{"compound": "SrZn2Sb2", "space_group": "P-3m1", "system": "neutral Sr vacancy, 30-atom cell", "method": "WC", "N(E) within ~0.4 eV of EF [states/eV per atom]": 0.218}
{"compound": "hexagonal B4ReRu", "space_group": "#187", "method": "DFT-LDA", "N(E) within ~0.4 eV of EF [states/eV per atom]": 0.202}
{"compound": "LaTe3", "system": "Sb substituting for Te (4-fold site) in a sheet, 1 in 24", "method": "GGA-PBEsol", "N(E) within ~0.4 eV of EF [states/eV per atom]": 0.655}
{"compound": "Ca2Y2CAs2", "space_group": "P-6m2", "method": "GGA-PBEsol", "N(E) within ~0.4 eV of EF [states/eV per atom]": 0.182}